DFT results

orthorhombic ordered GaP₀.₇₅As₀.₂₅ (space group Cmc2₁, No. 36) by HSE06 hybrid DFT -> calculated largest eigenvalue gap in the neighborhood of the Fermi level 1.890 eV, calculated E_LUMO − E_HOMO 1.890 eV [measured: GaP0.75As0.25 (alloy, F-43m): band gap = 2.12 eV (300 K, indirect, single-crystal epitaxial film, optical measurement)]